{"compound": "CoCrLa2O6", "space_group": "P2_1/c", "method": "r²SCAN+U", "unsigned quadrupole coupling constant (QCC) of Co [MHz]": 20.7, "highest nuclear quadrupole resonance frequency of cobalt [MHz]": 4.42, "Vzz at the Cr nucleus [×10²¹ V/m²]": -0.21, "EFG asymmetry parameter η at the Cr site": 1, "unsigned quadrupole coupling constant (QCC) of Cr [MHz]": 0.752, "highest nuclear quadrupole resonance frequency of chromium [MHz]": 0.434}
{"compound": "Fe9Ge4La", "space_group": "I4/mcm", "method": "r2SCAN meta-GGA", "unsigned quadrupole coupling constant (QCC) of Ge [MHz]": 28.5, "highest nuclear quadrupole resonance frequency of germanium [MHz]": 4.38}
{"compound": "SrMnS2", "space_group": "P21/c", "method": "r2SCAN meta-GGA", "unsigned quadrupole coupling constant (QCC) of Mn [MHz]": 17.0, "highest nuclear quadrupole resonance frequency of manganese [MHz]": 5.03}
{"compound": "P2ScSr2", "space_group": "Ibam", "method": "r²SCAN+rVV10", "unsigned quadrupole coupling constant (QCC) of Sc [MHz]": 20.8, "highest nuclear quadrupole resonance frequency of scandium [MHz]": 4.06, "Vzz at the P nucleus [×10²¹ V/m²]": 1.98, "EFG asymmetry parameter η at the P site": 0.69}
{"compound": "SrLa2Ag2", "space_group": "P4/mbm", "method": "r2SCAN meta-GGA", "unsigned quadrupole coupling constant (QCC) of La [MHz]": 26.1, "highest nuclear quadrupole resonance frequency of lanthanum [MHz]": 5.00, "Vzz at the Ag nucleus [×10²¹ V/m²]": 5.83, "EFG asymmetry parameter η at the Ag site": 0.85}
{"compound": "NiPd2Zn9", "space_group": "P-1", "method": "r2SCAN meta-GGA", "unsigned quadrupole coupling constant (QCC) of Pd [MHz]": 61.8, "highest nuclear quadrupole resonance frequency of palladium [MHz]": 17.6}
{"compound": "CsRb3K2F6", "space_group": "C2/m", "method": "r2SCAN meta-GGA", "unsigned quadrupole coupling constant (QCC) of K [MHz]": 0.155, "highest nuclear quadrupole resonance frequency of potassium [MHz]": 0.078}
{"compound": "Y6CoZn", "space_group": "I4/mmm", "method": "r2SCAN meta-GGA", "unsigned quadrupole coupling constant (QCC) of Zn [MHz]": 2.76, "highest nuclear quadrupole resonance frequency of zinc [MHz]": 0.768}
{"compound": "AgBaGe3Sr", "space_group": "Fmmm", "method": "r2SCAN meta-GGA", "unsigned quadrupole coupling constant (QCC) of Sr [MHz]": 1.82, "highest nuclear quadrupole resonance frequency of strontium [MHz]": 0.298, "Vzz at the Ag nucleus [×10²¹ V/m²]": 13.1, "EFG asymmetry parameter η at the Ag site": 0.14}
{"compound": "GeMn2Pd5", "space_group": "Pbam", "method": "r2SCAN meta-GGA", "unsigned quadrupole coupling constant (QCC) of Ge [MHz]": 26.1, "highest nuclear quadrupole resonance frequency of germanium [MHz]": 4.35}
{"compound": "LaAsSe3", "space_group": "Pnma", "method": "r2SCAN meta-GGA", "unsigned quadrupole coupling constant (QCC) of As [MHz]": 37.2, "highest nuclear quadrupole resonance frequency of arsenic [MHz]": 20.7}
{"compound": "K3O6PaPb2", "space_group": "P-3m1", "method": "r2SCAN meta-GGA", "unsigned quadrupole coupling constant (QCC) of O [MHz]": 3.10, "highest nuclear quadrupole resonance frequency of oxygen [MHz]": 0.924}
{"compound": "GeLa8Zn2", "space_group": "C2/m", "method": "r2SCAN meta-GGA", "unsigned quadrupole coupling constant (QCC) of Ge [MHz]": 30.3, "highest nuclear quadrupole resonance frequency of germanium [MHz]": 4.92}
{"compound": "PdSnTi", "space_group": "P6_3/mmc", "method": "r2SCAN meta-GGA", "unsigned quadrupole coupling constant (QCC) of Pd [MHz]": 30.0, "highest nuclear quadrupole resonance frequency of palladium [MHz]": 9.01, "Vzz at the Sn nucleus [×10²¹ V/m²]": 16.4, "EFG asymmetry parameter η at the Sn site": 0.02}
{"compound": "GaPtZr4", "space_group": "P4/mcc", "method": "r2SCAN meta-GGA", "unsigned quadrupole coupling constant (QCC) of Ga [MHz]": 28.5, "highest nuclear quadrupole resonance frequency of gallium [MHz]": 14.2}
{"compound": "C7H7NO2S", "space_group": "P2_1/c", "method": "r²SCAN+rVV10", "unsigned quadrupole coupling constant (QCC) of S [MHz]": 27.0, "highest nuclear quadrupole resonance frequency of sulfur [MHz]": 14.0}